Computed values

1. ordered Mg0.375Zn0.625O (space group Pmn21): DFT-HSE06 magnetic moment 0.00 μ_B/atom